Calculated properties

| Formula | Case | Functional | Remark | Average adsorption energy per adsorbate at a coverage of 3.5 nm⁻² (negative if bound) [eV] |
|---|---|---|---|---|
| an adlayer of chd on Ru(10-15) | 1.69 nm² cell, chd: 1,3-cyclohexadiene | rev-vdW-DF2 | not checked against measurements; a forced packing, past saturation | -1.71 |